1. K3La3S3TeSe2 (Cm, No. 8): DFT-LDA (remark: doubtful: it includes the strain energy of another functional's geometry) energy of mixing ΔE_mix (reference states: KLaSSe and KLaSTe, both in space group R3m) 4.780 meV atom⁻¹